Computed values

Formula & Space group & System & Theory & Result \\
\hline
ordered K1.5Na0.5O & P-3m1 & - & B3PW91 & energy of mixing from Na2O and K2O in the P-3m1 structure 8.779 meV/atom \\
Zr2TiGe2 (101) & P4/mbm & t_film = 11.6 Å & r2SCAN+SOC & density of states within about 0.2 eV of the Fermi level 0.909 states/eV per atom \\